When the (001) surface of Y6Ir5 [I4/mmm] is calculated with r2SCAN, the E_surf is 0.8 J/m2. We ran PBEsol on the (01-12) face of mu-Nb₇Ni₆ (non-spin-polarized) and found that its E_surf is 2.7 J/m2. We ran r2SCAN on the (221) face of tetragonal Rb₂SeCl₄ [P4/mmm] and found that its E_surf is 0.2 J/m2. We ran r2SCAN on the (10-12) surface of Sc3GeN2 [P63/mmc] and found that its E_surf is 1.8 J/m2.